Crystal & Symmetry & System & Theory & Calculated band-gap energy [eV] & experiment \\
\hline
Sn6Ge5Si5 & P3m1 & +1% biaxial strain in the (0001) plane & r2SCAN & 0.00 & - \\
MgHg6Te7 & No. 160 & - & HSE06 & 0.17 & - \\
PdNi4 & C2/m & - & WC & 0.00 & - \\
TlCu2InCl6 & R-3 & -1.5% uniaxial strain along [11-20] & evGW0@PBEsol & 3.28 & - \\
beta-B2O3 & - & - & DD-PBE0 & 12.47 & B2O3 (amorphous): optical gap = 7.2 eV \\
ZrHfSi & I4/mmm & on the lattice of ZrTiSi & HSE06 & 0.00 & - \\
Pd9AgBi2 & P4/mmm & - & HSE06 & 0.00 & - \\
Mn2CoNi4 & Imm2 & - & HSE12s & 0.00 & - \\
NaGaCr2O8 & C2/m & +3.6% biaxial strain in the (100) plane, other dimensions held & r2SCAN & 2.25 & - \\
α-RuI3 & No. 148 & - & PBEsol+SOC & 0.00 & - \\
Rb2YBiS4 & P2/m & - & PBEsol & 2.03 & - \\
LaZnSb & No. 194 & - & PBEsol & 0.00 & - \\